Computed values

uncovered (110) face of molybdenum, surface Mo atom (bonded to 10 Mo, and to 2 C and Ru of the adsorbate; 0.1 Å below the adsorbate-free surface's top heavy atom) beside intact adsorbed tricarbonyl(2,3-dimethylbutadiene)ruthenium, adsorbed at a surface density of 0.89 × 10¹⁴ per cm²
functional: r²SCAN ΔSCF on r²SCAN+rVV10 geometries
remark: its lab check passed, but had no case like this; at best metastable, as a reacted form is lower
Fermi-referenced Mo 3d5/2 XPS binding energy calibrated to a single measured peak: 227.45 eV
molybdenum 3d5/2 core-electron binding energy shift (ΔCEBE) from the same level in the substrate: -0.44 eV
initial-state component of the Mo 3d5/2 binding energy shift with respect to the substrate line: -0.41 eV
screening component of the substrate-referenced molybdenum 3d5/2 binding-energy shift: -0.03 eV